* NbVAl$_{2}$ intermetallic (space group I4/mmm, no. 139): DFT (r2SCAN) nearest neighbours (Al–Al) 2.74 Å, nearest neighbours (Nb–V) 2.74 Å
* θ-Fe$_{3}$C: DFT (r2SCAN) nearest neighbours (Fe–C) 2.00 Å
* La$_{2}$Ni$_{3}$IrAs$_{4}$ (lanthanum nickel iridium arsenide) (space group P$\bar{4}$m2, no. 115): DFT (r2SCAN) nearest neighbours (Ni–As) 2.39 Å, nearest neighbours (Ir–As) 2.51 Å, nearest neighbours (La–As) 3.19 Å
* Ba$_{6}$Ag$_{5}$In intermetallic (space group Immm, no. 71): DFT (r2SCAN) nearest neighbours (Ba–Ag) 3.51 Å, nearest neighbours (Ba–In) 3.59 Å
* ordered NiGe$_{0.5}$Si$_{0.5}$ (space group Pmn2$_{1}$, no. 31): DFT (r2SCAN) nearest neighbours (Ni–Si) 2.26 Å, nearest neighbours (Ni–Ge) 2.33 Å
* NdRhIn$_{5}$ intermetallic (space group P4/mmm, no. 123): DFT (r2SCAN) nearest neighbours (Rh–In) 2.75 Å, nearest neighbours (In–In) 2.94 Å, nearest neighbours (Nd–In) 3.28 Å
* ErFe6Sn6 (space group Cmcm): DFT (r2SCAN) nearest neighbours (Fe–Fe) 2.69 Å, nearest neighbours (Fe–Sn) 2.69 Å, nearest neighbours (Er–Sn) 3.00 Å
* BaAg$_{2}$Te$_{2}$ (barium silver telluride) (space group P$\bar{1}$, no. 2): r2SCAN+rVV10 nearest neighbours (Ag–Te) 2.83 Å, nearest neighbours (Ba–Te) 3.37 Å
* Ti$_{4}$InSbN$_{2}$ (space group P$\bar{6}$m2, no. 187): DFT (r2SCAN) nearest neighbours (Ti–N) 2.10 Å, nearest neighbours (Ti–Sb) 2.84 Å, nearest neighbours (Ti–In) 3.00 Å
* NiV$_{2}$Te$_{4}$ (nickel vanadium telluride) (space group C2/m, no. 12): DFT (r2SCAN) nearest neighbours (Ni–Te) 2.64 Å, nearest neighbours (V–Te) 2.66 Å
* PaTiI6 (space group P-31m): r2SCAN+U+rVV10 nearest neighbours (Ti–I) 2.93 Å, nearest neighbours (Pa–I) 3.03 Å
* VOBr$_{2}$ (space group Immm, no. 71): r2SCAN+U+rVV10 nearest neighbours (V–O) 1.79 Å, nearest neighbours (V–Br) 2.55 Å